- ZnInGaO4 in R3m: DFT-HSE06 calculated band gap 3.02 eV; vs measured: ZnInGaO4 (R-3m): band gap = 3.5 eV (single crystal)
- niobium indium carbide in No. 160: DFT-r2SCAN formation energy -0.52 eV/atom
- Ni5PdAl6 in No. 65: DFT-r2SCAN volume 12.2 Å³/atom
- Ni5Pt2Cu2 in No. 12: DFT-r2SCAN mean Bader charge (Ni) 0.17 e, mean Bader charge (Pt) -0.62 e, mean Bader charge (Cu) 0.20 e
- Pd3Pb2Se2 in No. 166: DFT-r2SCAN states at the Fermi level per eV per atom of its element (Pd 4d) 0.40, states at the Fermi level per eV per atom of its element (Pb 6s) 0.045, states at the Fermi level per eV per atom of its element (Pb 6p) 0.19, states at the Fermi level per eV per atom of its element (Se 4p) 0.37
- Cm2TeS2 in P-3m1: r²SCAN+rVV10 electrons per atom (filled shells, Cm 6d) 1.9, electrons per atom (filled shells, Cm 5f) 7.1, band centre from the valence band top (filled shells, Cm 5f) -2.80 eV, electrons per atom (filled shells, Te 5s) 1.7, band centre from the valence band top (filled shells, Te 5s) -10.19 eV, electrons per atom (filled shells, Te 5p) 4.6
- Ba3Bi2F12 in No. 1: DFT-r2SCAN mean electron effective mass 2.10 m_e
- TiRhZn2 in No. 59: DFT-r2SCAN states at the Fermi level per eV per atom of its element (Ti 3d) 1.00, states at the Fermi level per eV per atom of its element (Rh 4d) 0.35, states at the Fermi level per eV per atom of its element (Zn 3d) 0.011
- CaThBr6 in Pmma: r²SCAN+rVV10 mean electron effective mass 15.00 m_e
- ordered ScIn1.5Al0.5 in No. 65: DFT-r2SCAN formation energy -0.44 eV/atom
- Tl3V2Br9 in No. 194: r²SCAN+U+rVV10 sizes of spin moments (with spin-orbit coupling, V) 1.81 μB
- Cs6PbS4 in No. 186: r²SCAN+rVV10 electron density of states mass 3.8 m_e, effective density of conduction states at 300 K 1.9e+20 per cm³, distance to the next conduction band 0.47 eV, hole mass 11 m_e, hole density of states mass 17 m_e, effective density of valence states at 300 K 1.7e+21 per cm³
- TlAsBr3 in No. 12: r²SCAN+rVV10 electrons per atom (filled shells, Tl 6s) 1.9, band centre from the valence band top (filled shells, Tl 6s) -3.79 eV, electrons per atom (filled shells, Tl 6p) 0.8, electrons per atom (filled shells, As 4s) 1.8, band centre from the valence band top (filled shells, As 4s) -10.26 eV, electrons per atom (filled shells, As 4p) 2.7
- Au2InBi2 in P63/mmc: r²SCAN+rVV10 unscreened plasma energy of free electrons 5.33 eV, least unscreened plasma energy over polarisations 4.94 eV, lowest plasmon 10.90 eV, plasmonic quality −ε1/ε2 at 633 nm 0.76, sunlight absorbed by an opaque piece 29 %, daylight through a 10 nm film 20 %
- HfNiRuGa in No. 216: DFT-r2SCAN formation energy -0.55 eV/atom
- W2Ru5ZnB2 in P4/mbm: DFT-r2SCAN states at the Fermi level per eV per atom of its element (W 5d) 0.44, states at the Fermi level per eV per atom of its element (Ru 4d) 0.39, states at the Fermi level per eV per atom of its element (Zn 3d) 0.039, states at the Fermi level per eV per atom of its element (B 2p) 0.050